crystal, space group, case, theory, remark, result
free-standing (-111) slab of monoclinic (P21/c) HfO2 with 6 cation layers, -, "2×1 cell, bare, doped with 1 Si for Hf per 87 Å² cell, dopants in the outermost cation layer", r²SCAN+rVV10, not checked against measurements, Si incorporation energy with uptake of α-cristobalite SiO2 and release of monoclinic HfO2 1.020 eV per Si; change in vacuum-level discontinuity on dopant incorporation (surface near the dopants minus remote surface) 0.44 eV
a-InGaZnO4, -, "O atom (bonded to 1 In, 1 Ga and 1 Zn; 3.23 Å from the defect) at an O vacancy holding one H (charge -1; as H on metal; the missing O was bonded to 2 In and 2 Zn; nearest metals In at 2.0 Å, Zn at 2.0 Å, In at 2.5 Å, Zn at 2.8 Å and Ga at 3.6 Å)", LAK on r²SCAN geometries, "such values missed their lab check; a learned potential made the glass; it may ionize in a larger cell; metals trap two of the electrons, and in HSE06 such forms are almost never as stable as charge +1", ¹⁷O QCC (C_Q) 4.87 MHz
aqueous oxidation of the Si-Si bond of Si(SiH3)(NH2)(OH)-SiH3 (a cluster model of silicon with nitrogen) by H2O2, -, "3 further explicit waters, etchant at 1 mol/L, multistep oxidation", DLPNO-CCSD(T)/CBS//B3LYP-D4 plus ωB97M-V/SMD solvation, this method missed its lab check, activation free energy at 25 °C (largest rise from the reactants or any earlier minimum) 83.4 kJ mol⁻¹; common logarithm of the transition-state theory (TST) rate per bond per second in 1 molar etchant at 25 °C -1.8
"interstitial Cl in a stack of amorphous Al2O3 sandwiched between Mo(110) electrodes, with an excess of 6.2 O per nm²", -, "2.2 Å from the electrode's outer plane at interface 1, 8.9×10¹³ per cm²", HSE, one site in one model; includes another atom's leaving its site, change in the electrode's Bader electron count caused by the defect -0.41; Q_Bader(Cl) -0.83 e
substitutional F on the O site in amorphous In-Ga-O (In:Ga = 1:1), -, "at an O site originally bonded to Ga at 1.88 Å, Ga at 1.93 Å, In at 2.17 Å, Fermi level at the conduction band minimum, against ½F2 and ½O2", HISS, a learned potential made the glass; not checked against measurements; one site in one model; includes a lasting rearrangement of the glass, formation energy at charge +1 -0.87 eV; formation energy at charge -1 0.80 eV
wurtzite GaN, P63mc, "Pt on Ga's site, charge 0, spin 3/2, about C3v symmetry, nucleus: Ga with 4 N at 1.94 to 1.95 Å, 6.38 Å from the atom with the most spin, mean of 6 alike", HSE, -, nuclear quadrupole coupling constant (NQCC) of gallium-69 2.76 MHz; EFG asymmetry parameter η 0.24; Voronoi atomic spin population ρ 0.001 electrons; p-orbital spin population in the atom's PAW sphere 0.001 electrons
gas-phase reaction Cu(acac)2 → Cu(CH3C(O)CHCO)(acac) + CH3, -, acac: acetylacetonate, r²SCAN-D4//PBE0-D3(BJ), not checked against measurements, reaction enthalpy at 298 K 292.0 kJ mol⁻¹
amorphous In-Ga-Zn oxide (In:Ga:Zn = 1:3:2), -, "In atom (bonded to 5 O at 2.06 to 2.32 Å), defect-free, quenched sample 1", r²SCAN, "such values missed their lab check, which had only other elements; a learned potential made the glass", indium-115 quadrupolar coupling C_Q 403 MHz; EFG asymmetry parameter η 0.20